First-principles data

hydrogen at an interstitial site near the junction of orthorhombic-phase Hf₀.₅Zr₀.₅O₂(100) and amorphous Al₂O₃ (1.4 Å into the orthorhombic Hf0.5Zr0.5O2 from interface 1, bonded to 1 O + 1 Zr at charge +1, bonded to 2 Hf + 1 Zr at charge -2) was studied in HISS (remark: one site in one model; the same calculation in HSE06 missed its lab check), where its trap level Et(+1/-1) referenced to EV of orthorhombic Hf₀.₅Zr₀.₅O₂ equals 4.68 eV. a missing oxygen atom with 2 added hydrogen atoms near the interface of o-Hf₀.₅Zr₀.₅O₂(100) on a-SiO₂ (in o-Hf₀.₅Zr₀.₅O₂, 3.0 Å away from interface 1) was studied in HSE06 hybrid DFT (remark: one site in one model; a metastable level; the passivant doesn't stay bonded at the defect; a nearby site is lower; a lower state of another sort isn't counted; its depth differs with its charge; this method missed its lab check), where its trap level Et(+4/+3) referenced to EV of orthorhombic Hf₀.₅Zr₀.₅O₂ equals 3.47 eV.